orthorhombic Sc5YN6 (Pmmm, orthorhombic) by TPSSh => computed bandgap 0.57 eV
orthorhombic Cs2P2S5O (Imm2, orthorhombic) by DFT-r2SCAN (remark: doubtful) => electron effective mass 0.80 m0
monoclinic AgTaWMo (Pm, monoclinic) by DFT-HSE06 => electronic DOS in a window of about ±0.2 eV centered on the Fermi energy 0.652 states/eV per atom, average band velocity magnitude at EF 3.990 10⁵ m/s
tetragonal Hf3C2N (I4/mmm, tetragonal) by DFT-r2SCAN => V/N 12.1 Å³/atom
ZrSnS2Te2 (P3m1), +0.75% uniaxial strain along [11-20] by rVV10 => lattice constant a 3.914 Å, c 12.64 Å, ρ 5.217 g/cm^3, mean nearest-neighbor separation 2.740 Å, minimum first-shell distance around Sn 2.676 Å, largest Sn–ligand distance in the first coordination shell 2.975 Å
cubic pyrochlore calcium pyrotantalate, uniaxial ε_[111] = -4.5%, ε⊥ = 0 by DFT-r2SCAN (remark: doubtful) => static εr 68.9 [lab value: unstrained Ca2Ta2O7 (monoclinic weberite polytype): static permittivity = 22.6 (ceramic, microwave frequency, corrected for porosity)]
tetragonal Nb3WMo4 (P4/mmm, tetragonal) by DFT-HSE06 => E_f -0.13 eV atom⁻¹
monoclinic Li2CdI4 (C2/m, monoclinic) by DFT-HSE06 (remark: without LO-TO splitting) => highest-frequency Γ mode without LO–TO splitting 302 1/cm